We ran ωB97X-D3(BJ) on the product complex of the gas-phase ligand exchange MoO2I2 + Al(N(CH3)2)3 → MoO2(N(CH3)2)I + Al(N(CH3)2)2I (spin multiplicity 1) and found that its d(Al–I) for the bond formed by the reaction is 2.49 angstrom and its Mayer bond order for the aluminum–iodine bond established in the course of the reaction is 1.10.